Simulation summary

Task: estimate the DFT-r2SCAN result for Ga$_3$BNP$_3$ (Cm).
Answer: P-site bond distance averaged over the first neighbor shell 2.233 Å